Formula	Symmetry	Functional	Remark	Result	measured
Eu$_2$PI	R$\bar{3}$m, No. 166	r2SCAN+rVV10	-	highest mode slope 6.0 cm-1/GPa; highest mode Gruneisen parameter 0.93; least Gruneisen parameter of modes from 50 cm-1 0.9; bulk modulus 35 GPa	-
AgIn$_3$P$_2$Te$_2$	P$\bar{4}$m2, No. 115	r2SCAN+rVV10	-	highest mode slope 6.2 cm-1/GPa; highest mode Gruneisen parameter 1.13; least Gruneisen parameter of modes from 50 cm-1 -0.8; bulk modulus 56 GPa	-
MnF4	I41/a	r2SCAN+U	-	highest mode slope 2.4 cm-1/GPa; highest mode Gruneisen parameter 0.05; least Gruneisen parameter of modes from 50 cm-1 -1.8; bulk modulus 16 GPa	-
Sc$_2$RuAl$_3$	P6$_3$/mmc, No. 194	r2SCAN	-	highest mode slope 6.4 cm-1/GPa; highest mode Gruneisen parameter 1.58; bulk modulus 118 GPa	-
NiCO$_3$	R$\bar{3}$c, No. 167	r2SCAN+U	-	highest mode slope 4.5 cm-1/GPa; highest mode Gruneisen parameter 0.43; least Gruneisen parameter of modes from 50 cm-1 -0.04; bulk modulus 139 GPa	bulk modulus 131 GPa
Sc$_3$Se$_2$S	Immm, No. 71	r2SCAN	-	highest mode slope 5.2 cm-1/GPa; highest mode Gruneisen parameter 1.28; least Gruneisen parameter of modes from 50 cm-1 -0.3; bulk modulus 89 GPa	-
BiMg$_2$CrO$_6$	Cmcm, No. 63	r2SCAN+U	-	highest mode slope 4.0 cm-1/GPa; highest mode Gruneisen parameter 0.35; least Gruneisen parameter of modes from 50 cm-1 -13.9; bulk modulus 84 GPa	-
LaFeSi$_2$	Cmcm, No. 63	r2SCAN	In frozen waves, with the same functional and other k-points, the mode nearest to the one at 158 cm⁻¹ lies at 147, so that frequency is doubtful	highest mode slope 6.6 cm-1/GPa; highest mode Gruneisen parameter 1.65; least Gruneisen parameter of modes from 50 cm-1 1.26; bulk modulus 96 GPa	-
Zr$_5$C$_4$N	R$\bar{3}$m, No. 166	r2SCAN	-	highest mode slope 3.2 cm-1/GPa; highest mode Gruneisen parameter 1.13; least Gruneisen parameter of modes from 50 cm-1 1.13; bulk modulus 235 GPa	-
YSiO	R$\bar{3}$m, No. 166	r2SCAN	-	highest mode slope 4.2 cm-1/GPa; highest mode Gruneisen parameter 1.04; least Gruneisen parameter of modes from 50 cm-1 0.7; bulk modulus 113 GPa	-
LuBiO$_2$	R$\bar{3}$m, No. 166	r2SCAN	-	highest mode slope 6.1 cm-1/GPa; highest mode Gruneisen parameter 1.31; least Gruneisen parameter of modes from 50 cm-1 -1.2; bulk modulus 122 GPa	-
Hf$_2$Si	I4/mcm, No. 140	r2SCAN	-	highest mode slope 3.2 cm-1/GPa; highest mode Gruneisen parameter 1.35; least Gruneisen parameter of modes from 50 cm-1 1.0; bulk modulus 147 GPa	-
ordered Hg$_{0.125}$Cd$_{0.875}$Te	F$\bar{4}$3m, No. 216	r2SCAN+rVV10	-	highest mode slope 7.2 cm-1/GPa; highest mode Gruneisen parameter 2.10; least Gruneisen parameter of modes from 50 cm-1 0.6; bulk modulus 43 GPa	-
Lu2ZrO5	Cmcm	r2SCAN	-	highest mode slope 5.9 cm-1/GPa; highest mode Gruneisen parameter 1.31; least Gruneisen parameter of modes from 50 cm-1 -5.1; bulk modulus 159 GPa	-
Han blue (BaCuSi$_4$O$_{10}$)	-	r2SCAN	-	highest mode slope 7.8 cm-1/GPa; highest mode Gruneisen parameter 0.53; least Gruneisen parameter of modes from 50 cm-1 -9.9; bulk modulus 88 GPa	-
Ba$_2$IrO$_5$	Pnma, No. 62	r2SCAN	-	highest mode slope 5.0 cm-1/GPa; highest mode Gruneisen parameter 0.60; least Gruneisen parameter of modes from 50 cm-1 0.26; bulk modulus 89 GPa	-
BiSbTe$_3$	P2$_1$/m, No. 11	r2SCAN+rVV10	-	highest mode slope 4.2 cm-1/GPa; highest mode Gruneisen parameter 0.70; least Gruneisen parameter of modes from 50 cm-1 0.1; bulk modulus 26 GPa	-
Cu7Ag	P4/mmm	r2SCAN	-	highest mode slope 3.6 cm-1/GPa; highest mode Gruneisen parameter 2.20; least Gruneisen parameter of modes from 50 cm-1 2.02; bulk modulus 150 GPa	-
full-Heusler Pd$_2$MnSb	-	r2SCAN	-	highest mode slope 3.1 cm-1/GPa; highest mode Gruneisen parameter 2.50; least Gruneisen parameter of modes from 50 cm-1 2.5; bulk modulus 132 GPa	-
FeCoAs	P$\bar{6}$2m, No. 189	r2SCAN	In frozen waves, with the same functional and other k-points, the mode nearest to the one at 20 cm⁻¹ lies at 40, so that frequency is doubtful	highest mode slope 3.6 cm-1/GPa; highest mode Gruneisen parameter 1.91; least Gruneisen parameter of modes from 50 cm-1 1.1; bulk modulus 160 GPa	-
double perovskite Ba2NiMoO6	Fm-3m	r2SCAN+U	-	highest mode slope 5.5 cm-1/GPa; highest mode Gruneisen parameter 1.02; least Gruneisen parameter of modes from 50 cm-1 0.56; bulk modulus 144 GPa	-
Ca$_3$Ir$_4$Ge$_4$	I$\bar{4}$3m, No. 217	r2SCAN	-	highest mode slope 5.6 cm-1/GPa; highest mode Gruneisen parameter 2.40; least Gruneisen parameter of modes from 50 cm-1 0.3; bulk modulus 132 GPa	-
AgCrZrS$_4$	Imma, No. 74	r2SCAN	-	highest mode slope 5.8 cm-1/GPa; highest mode Gruneisen parameter 1.22; least Gruneisen parameter of modes from 50 cm-1 -0.6; bulk modulus 79 GPa	-
α-BaZn$_2$As$_2$	-	r2SCAN	-	highest mode slope 6.0 cm-1/GPa; highest mode Gruneisen parameter 1.55; least Gruneisen parameter of modes from 50 cm-1 -0.1; bulk modulus 59 GPa	-